Calculated properties

* Li3Ga3As4O12 [P2_12_12]: G0W0 from r2SCAN (with r2SCAN's spin-orbit coupling added) computed smallest direct gap from G0W0 with spin-orbit coupling 6.09 eV, lowest direct bandgap relative to the fundamental bandgap (one-shot GW with spin-orbit interaction) 0.00 eV
* MgZnO2 [R-3m]: HSE06 magnetization M 0.00 μB/atom
* NaMo3Te3 [P6_3/m]: r2SCAN+rVV10 ρ 6.76 g/cm^3, E_hull (compound itself excluded from the hull) -62 meV/atom, cohesion energy 4.29 eV/atom
* CaCdIn4Se4S4 [F-43m]: HSE06 computed E_g^dir 1.66 eV
* HfV15O40 [I4]: r2SCAN+U (remark: the magnetic order is undecided) magnetization M 0.02 μB/atom
* MgAl4As4Te [Cmc2_1]: r2SCAN+rVV10 shear elastic modulus 34 GPa, Young's modulus E 87 GPa
* VReSi4 [P21/m], (102) surface: r2SCAN surface energy 2.14 J/m^2
* B2 RhGa [Pm-3m]: r2SCAN compression modulus 211 GPa
* Sr3GdSn12O15N [P3]: r2SCAN volume per atom 18.6 Å³/atom
* MgCr2Pd5Pt4 [P4/mmm]: r2SCAN max. atomic moment 3.30 Bohr magnetons, J_s 0.00 T, magnitude of the spin polarization at the Fermi level 0.00 %, FM stabilisation energy against the most favourable competing order -68 meV per magnetic atom
* Na2BaPb2TeSe3 [R3m]: r2SCAN+rVV10 shear elastic modulus 19 GPa, Young's modulus E 50 GPa
* KSc5Hf2Se12 [C2/m]: r2SCAN+rVV10 computed E_g^dir 1.88 eV
* Mn2Ti2F15 (102) surface [P2_1]: r2SCAN+U+rVV10 surface energy 0.25 J/m^2
* Ce8ThC9 [I4/mmm]: r2SCAN ρ 7.61 g/cm^3, E_hull (compound itself excluded from the hull) 113 meV/atom, cohesion energy 6.12 eV/atom, DOS(E_F) 0.56 per eV per atom
* RbW2O6 [Pmma]: r2SCAN formation energy -2.35 eV/atom
* Zr2HTe [P4/nmm]: r2SCAN+rVV10 magnetization M 0.00 μB/atom
* PdPtIn2 [P-3m1], (01-16) surface: r2SCAN surface energy 0.88 J/m^2
* Co3PtO [R-3m]: r2SCAN magnetization M 0.00 μB/atom
* Sc5Zr11HgB30Bi [P3m1]: r2SCAN, for its lowest face specific surface energy 0.32 J/m^2, electron work function 4.34 eV
* CuGePS [Pca21]: r2SCAN volume per atom 18.7 Å³/atom
* Mg2TiO4 [Imma]: HSE06 volume per atom 10.7 Å³/atom
* Pb3Ti2O7 (100) surface [Cmc2_1], against: water: r2SCAN+rVV10 depth of the valence band maximum below the vacuum level in semilocal DFT 4.80 eV, CBM depth below vacuum (semi-local functional) 2.18 eV
* Ta5B6 [Cmmm]: r2SCAN compression modulus 306 GPa
* Mn4FeGe3 (0001) surface [P-31m]: r2SCAN work function 4.14 eV